Calculated properties

| formula | theory | interface separation energy [J/m2] | minimum distance across the interface d_min [Å] | dipole-induced potential shift at the interface [eV] |
|---|---|---|---|---|
| P4/nmm SnO (001)/R-3m KPrO2 (10-14) interface | r²SCAN+rVV10 | 0.323 | 3.62 | 0.249 |